PET-OMat-S (machine-learned potential) run on Al5Pt in P-3m1, with the lattice vectors of NiAl5 (remark: without LO-TO splitting) finished: highest zone-center phonon frequency = 383 cm-1
r2SCAN+rVV10 run on AlInO6Y2 in Cm, -3% (100) biaxial strain, out-of-plane dimension fixed finished: energy relative to the unstrained cell = 31.18 meV/atom, mean in-plane stress, positive in tension = -14.04 GPa
r2SCAN+D3(BJ)-ATM run on F5GaK2 in P4/mmm, with the lattice vectors of K2AlF5 finished: theoretical band gap = 7.00 eV
PBE0 run on MgCdHg2Se4 in I-42m, -0.8% uniaxial strain along [100] finished: theoretical band gap = 1.68 eV
HSE06 hybrid DFT run on M-type LuTaO4 in C2/c, -0.8% biaxial strain in the (001) plane finished: theoretical band gap = 5.69 eV
r2SCAN+D3(BJ) run on Bi4CaO8Sr in Cm, biaxial ε∥ = +2.4%, (100) plane finished: energy relative to the unstrained cell = 5.819 meV/atom, mean in-plane stress, positive in tension = 2.182 GPa
SevenNet-l3i5 (machine-learned potential) run on HfIn2MgO6 in R3, uniaxial strain ε = -3% along [11-20] (remark: without LO-TO splitting) finished: highest zone-center phonon frequency = 646 cm-1
r2SCAN meta-GGA run on CSc2Se in P6_3/mmc finished: density = 4.587 g/cm³, mean distance to the nearest neighbour = 2.457 Å, lattice constant a = 3.508 Å, lattice constant c = 12.29 Å, mean distance from the Sc site to its 3 nearest neighbours = 2.358 Å
r2SCAN+D3(BJ)-ATM run on Na3Ag2AuF6 in C2/m finished: lowest optical phonon at the zone centre (negative if imaginary) = 48.65 cm⁻¹, mean electronic relative permittivity = 3.272, long-wavelength refractive index (mean over directions) = 1.809
r2SCAN meta-GGA run on HgO8W2Zn3 in P1, uniaxial strain ε = -2.4% along [001] finished: longest distance from Hg to its first shell of neighbours = 2.434 Å, mean transverse strain = 0.604 %
rev-vdW-DF2 run on Ca2O10SiSnTi2 in C2, biaxial ε∥ = +1.5%, (010) plane finished: theoretical smallest direct gap = 2.818 eV
DFT (PBEsol) run on CoNNi2Ti in P4/mmm (remark: doubtful) finished: volume = 10.6 Å³/atom